[DFT (r2SCAN)] Sc₃MgCu₈ (P3m1): unscreened intraband plasma energy = 3.41 eV, lowest of the three principal unscreened plasma energies = 2.96 eV, lowest plasmon energy ħω_pl = 12.35 eV, quasi-static Q_LSPR (−ε1/ε2) at 633 nm = 0.60, solar energy absorption of an opaque layer = 34 %, visible light transmission (VLT) through a 10 nm film = 30 %
[DFT (r2SCAN)] Y₂NiPt₃Ga₂ (P3m1): unscreened intraband plasma energy = 4.71 eV, lowest of the three principal unscreened plasma energies = 3.59 eV, lowest plasmon energy ħω_pl = 13.67 eV, quasi-static Q_LSPR (−ε1/ε2) at 633 nm = 0.37, solar energy absorption of an opaque layer = 38 %, visible light transmission (VLT) through a 10 nm film = 33 %
[DFT (r2SCAN)] Ti₂Pt₉Al (P4/mmm): unscreened intraband plasma energy = 2.93 eV, solar energy absorption of an opaque layer = 39 %, visible light transmission (VLT) through a 10 nm film = 9 %, hyperbolic spectral bandwidth Δ(ħω) = 0.00 eV, absorptive part ε2 of the interband dielectric function averaged from 800 to 2500 nm = 36
[DFT (r2SCAN)] Pt4AuSe8 (F-43m): unscreened intraband plasma energy = 2.39 eV, lowest plasmon energy ħω_pl = 4.38 eV, spectral width of the transmission window above the plasmon = 0.00 eV, solar energy absorption of an opaque layer = 58 %, visible light transmission (VLT) through a 10 nm film = 28 %, absorptive part ε2 of the interband dielectric function averaged from 800 to 2500 nm = 7.5
[DFT (r2SCAN)] Ca₃Ni₄In₇ (C2/m): unscreened intraband plasma energy = 3.68 eV, lowest of the three principal unscreened plasma energies = 2.94 eV, lowest plasmon energy ħω_pl = 11.80 eV, quasi-static Q_LSPR (−ε1/ε2) at 633 nm = 0.49, solar energy absorption of an opaque layer = 35 %, visible light transmission (VLT) through a 10 nm film = 27 %
[DFT (r2SCAN)] Sc₄AlSnN₂ (P6̄m2): unscreened intraband plasma energy = 3.88 eV, lowest of the three principal unscreened plasma energies = 1.61 eV, lowest plasmon energy ħω_pl = 13.23 eV, quasi-static Q_LSPR (−ε1/ε2) at 633 nm = 0.00, solar energy absorption of an opaque layer = 46 %, visible light transmission (VLT) through a 10 nm film = 36 %
[DFT (r2SCAN)] CaIr₄Ge₂ (P4₂/mnm): unscreened intraband plasma energy = 3.26 eV, lowest of the three principal unscreened plasma energies = 3.06 eV, lowest plasmon energy ħω_pl = 16.24 eV, solar energy absorption of an opaque layer = 47 %, visible light transmission (VLT) through a 10 nm film = 19 %, hyperbolic spectral bandwidth Δ(ħω) = 0.00 eV
[DFT (r2SCAN)] NbPd₁₄Sb (P4/mmm): unscreened intraband plasma energy = 3.38 eV, lowest of the three principal unscreened plasma energies = 3.01 eV, quasi-static Q_LSPR (−ε1/ε2) at 633 nm = 0.39, solar energy absorption of an opaque layer = 32 %, visible light transmission (VLT) through a 10 nm film = 17 %, hyperbolic spectral bandwidth Δ(ħω) = 0.00 eV
[DFT (r2SCAN)] Au₇GaSn₂Sb₂ (I4/mmm): unscreened intraband plasma energy = 6.34 eV, lowest of the three principal unscreened plasma energies = 3.58 eV, lowest plasmon energy ħω_pl = 9.55 eV, quasi-static Q_LSPR (−ε1/ε2) at 633 nm = 0.78, solar energy absorption of an opaque layer = 25 %, visible light transmission (VLT) through a 10 nm film = 25 %
[DFT (r2SCAN)] SrNiSi (P2₁3): unscreened intraband plasma energy = 2.45 eV, lowest plasmon energy ħω_pl = 13.10 eV, solar energy absorption of an opaque layer = 46 %, visible light transmission (VLT) through a 10 nm film = 24 %, absorptive part ε2 of the interband dielectric function averaged from 800 to 2500 nm = 28
[DFT (r2SCAN)] Y3AsSe2 (P-3m1): unscreened intraband plasma energy = 5.43 eV, lowest of the three principal unscreened plasma energies = 5.35 eV, lowest plasmon energy ħω_pl = 1.95 eV, spectral width of the transmission window above the plasmon = 0.16 eV, solar energy absorption of an opaque layer = 44 %, visible light transmission (VLT) through a 10 nm film = 82 %
[DFT (r2SCAN)] Ta₅Ru₆Sb (Immm): unscreened intraband plasma energy = 3.27 eV, lowest of the three principal unscreened plasma energies = 2.29 eV, lowest plasmon energy ħω_pl = 23.48 eV, solar energy absorption of an opaque layer = 44 %, visible light transmission (VLT) through a 10 nm film = 14 %, hyperbolic spectral bandwidth Δ(ħω) = 0.00 eV
[DFT (r2SCAN)] Hf₃Ni₂IrGa₃ (P6̄2m): unscreened intraband plasma energy = 2.98 eV, lowest of the three principal unscreened plasma energies = 1.47 eV, lowest plasmon energy ħω_pl = 17.66 eV, solar energy absorption of an opaque layer = 49 %, visible light transmission (VLT) through a 10 nm film = 19 %, hyperbolic spectral bandwidth Δ(ħω) = 0.13 eV
[DFT (r2SCAN)] SrLa₂Sn₂ (P4/mbm): unscreened intraband plasma energy = 1.75 eV, lowest of the three principal unscreened plasma energies = 1.63 eV, lowest plasmon energy ħω_pl = 11.97 eV, solar energy absorption of an opaque layer = 53 %, visible light transmission (VLT) through a 10 nm film = 28 %, hyperbolic spectral bandwidth Δ(ħω) = 0.00 eV
[DFT (r2SCAN)] LaRhPdIn₂ (P4/nmm): unscreened intraband plasma energy = 4.02 eV, lowest of the three principal unscreened plasma energies = 3.36 eV, lowest plasmon energy ħω_pl = 11.14 eV, quasi-static Q_LSPR (−ε1/ε2) at 633 nm = 0.37, solar energy absorption of an opaque layer = 39 %, visible light transmission (VLT) through a 10 nm film = 33 %
[DFT (r2SCAN)] UTaB₄ (P6/mmm): unscreened intraband plasma energy = 3.53 eV, solar energy absorption of an opaque layer = 40 %, visible light transmission (VLT) through a 10 nm film = 18 %, absorptive part ε2 of the interband dielectric function averaged from 800 to 2500 nm = 50